crystal & system & theory & remark & result \\
\hline
In-Ga-Zn oxide (amorphous, 1:3:2 metal atomic ratio) & O atom (bonded to 2 Ga and 1 Zn; 3.31 Å from the defect) at interstitial H (charge -1; as H on metal; nearest metals Ga at 1.6 Å, Ga at 2.5 Å, Zn at 2.8 Å, Zn at 2.9 Å and Zn at 3.4 Å) & r²SCAN & such values missed their lab check; a learned potential made the glass; usually not the lowest form at this charge; includes a lasting rearrangement of the glass & C_Q (e²qQ/h) of ¹⁷O 4.67 MHz; EFG asymmetry parameter η 0.83 \\
am-InGaZnO4 & O atom (bonded to 2 Ga and 1 Zn; 3.68 Å from the defect) at an O vacancy (charge +2; the missing O was bonded to 1 Ga and 2 Zn; nearest metals Zn at 1.9 Å, Ga at 2.1 Å, Zn at 2.6 Å, Zn at 2.8 Å and Zn at 3.3 Å) & LAK on r2SCAN geometries & such values missed their lab check; a learned potential made the glass & C_Q (e²qQ/h) of ¹⁷O 3.27 MHz \\
In-Ga-Zn oxide (amorphous, 2:1:3 metal atomic ratio) & O atom (bonded to 2 In and 1 Ga; 3.87 Å from the defect) at interstitial H (charge +1; as a hydroxyl; nearest metals Zn at 2.3 Å, Zn at 2.3 Å, Zn at 2.7 Å, Zn at 2.7 Å and Ga at 2.8 Å) & HSE06 on r2SCAN geometries & such values missed their lab check; a learned potential made the glass & C_Q (e²qQ/h) of ¹⁷O 5.70 MHz \\
In-Ga-Zn oxide (amorphous, 2:2:1 metal atomic ratio) & O atom (bonded to 1 In, 2 Ga and 1 Zn at 1.88 to 2.34 Å), sample 3, generated by quenching, no defect introduced & r2SCAN with semicore states & such values missed their lab check; a learned potential made the glass & C_Q (e²qQ/h) of ¹⁷O 3.66 MHz \\